{"compound": "CaNi6As4", "space_group": "P-6m2", "method": "AM05", "average DOS within approximately ±0.4 eV of the Fermi level [states/eV per atom]": 0.615}
{"compound": "Ti4InGeN2", "space_group": "P-6m2", "system": "sulfur atom occupying a nitrogen lattice site, 1 in 8", "method": "r2SCAN", "average DOS within approximately ±0.4 eV of the Fermi level [states/eV per atom]": 0.583}
{"compound": "Pt6Ga8Si", "space_group": "R-3", "system": "neutral Ga vacancy (11-fold site), 30-atom cell", "method": "r2SCAN+SOC", "average DOS within approximately ±0.4 eV of the Fermi level [states/eV per atom]": 0.225}
{"compound": "Y5Ni2Bi", "space_group": "Fmmm", "system": "neutral interstitial nickel, 32-atom cell", "method": "r2SCAN", "average DOS within approximately ±0.4 eV of the Fermi level [states/eV per atom]": 0.878}
{"compound": "ZrTi3Fe4", "space_group": "P4/mmm", "system": "neutral antisite titanium on the zirconium sublattice, 32-atom cell", "method": "HSE06", "remark": "doubtful", "average DOS within approximately ±0.4 eV of the Fermi level [states/eV per atom]": 0.154}
{"compound": "LaYRh4Si4", "space_group": "P4/mmm", "method": "r2SCAN-L", "average DOS within approximately ±0.4 eV of the Fermi level [states/eV per atom]": 0.489}
{"compound": "La2Lu2Te2SeS", "space_group": "P2/m", "method": "AM05", "average DOS within approximately ±0.4 eV of the Fermi level [states/eV per atom]": 0.455}
{"compound": "VTa4NbC6", "space_group": "P3m1", "method": "HSE06", "average DOS within approximately ±0.4 eV of the Fermi level [states/eV per atom]": 0.273}
{"compound": "Zr2AgSe4", "space_group": "I41/amd", "method": "HSE06", "average DOS within approximately ±0.4 eV of the Fermi level [states/eV per atom]": 0.374}
{"compound": "CaCuO2", "space_group": "P4/mmm", "method": "rMS-RPBEl", "average DOS within approximately ±0.4 eV of the Fermi level [states/eV per atom]": 0.174}
{"compound": "VSnO4", "space_group": "I41md", "method": "LDA", "average DOS within approximately ±0.4 eV of the Fermi level [states/eV per atom]": 0.362, "electron spin polarization in an energy window around E_F [%]": 94.98, "maximum site-projected spin moment [Bohr magnetons]": 0.968}
{"compound": "SiSn", "space_group": "I-4m2", "system": "germanium atom occupying a tin lattice site (next to 4 Sn), 20% Ge", "method": "LDA", "average DOS within approximately ±0.4 eV of the Fermi level [states/eV per atom]": 0.051}
{"compound": "Hf4GaSnN2", "space_group": "P-6m2", "system": "tantalum atom occupying a hafnium lattice site (site 2 of 2), 1 in 16", "method": "r2SCAN+SOC", "average DOS within approximately ±0.4 eV of the Fermi level [states/eV per atom]": 0.351}
{"compound": "YbCuSb", "space_group": "P63/mmc", "system": "neutral missing copper atom, 24-atom cell", "method": "MVS", "remark": "doubtful", "average DOS within approximately ±0.4 eV of the Fermi level [states/eV per atom]": 0.174}
{"compound": "Ti3In", "space_group": "P4/mmm", "method": "r2SCAN+rVV10+SOC", "average DOS within approximately ±0.4 eV of the Fermi level [states/eV per atom]": 1.281}
{"compound": "Sc6Ag5Bi", "space_group": "Immm", "method": "r2SCAN", "average DOS within approximately ±0.4 eV of the Fermi level [states/eV per atom]": 0.885}
{"compound": "Tl3In3Ga2C6", "space_group": "Pm", "method": "HSE06", "average DOS within approximately ±0.4 eV of the Fermi level [states/eV per atom]": 0.083}
{"compound": "HfSeTe", "space_group": "C2/m", "system": "neutral interstitial hafnium, 36-atom cell", "method": "r2SCAN", "average DOS within approximately ±0.4 eV of the Fermi level [states/eV per atom]": 0.313}
{"compound": "Ni4GeSi3", "space_group": "Pmn21", "method": "PBEsol", "average DOS within approximately ±0.4 eV of the Fermi level [states/eV per atom]": 0.285}
{"compound": "LaAlGe", "space_group": "P-6m2", "system": "neutral missing aluminum atom, 24-atom cell", "method": "rev-vdW-DF2", "average DOS within approximately ±0.4 eV of the Fermi level [states/eV per atom]": 0.411}
{"compound": "ZrNbSe2Te2", "space_group": "P2/m", "system": "chlorine atom occupying a tellurium lattice site, 1 in 8", "method": "r2SCAN+D3(BJ)+SOC", "average DOS within approximately ±0.4 eV of the Fermi level [states/eV per atom]": 0.427}
{"compound": "YCuIn5", "space_group": "P4/mmm", "system": "neutral antisite copper on the indium sublattice (12-fold site), 28-atom cell", "method": "HSEsol", "average DOS within approximately ±0.4 eV of the Fermi level [states/eV per atom]": 0.373}
{"compound": "YRh2NiSi2", "space_group": "Imma", "system": "gold atom occupying a nickel lattice site, 1 in 6", "method": "PBEsol", "average DOS within approximately ±0.4 eV of the Fermi level [states/eV per atom]": 0.425}
{"compound": "fcc Cu", "system": "substitutional tantalum, 1 in 27", "method": "HSE06", "average DOS within approximately ±0.4 eV of the Fermi level [states/eV per atom]": 0.351}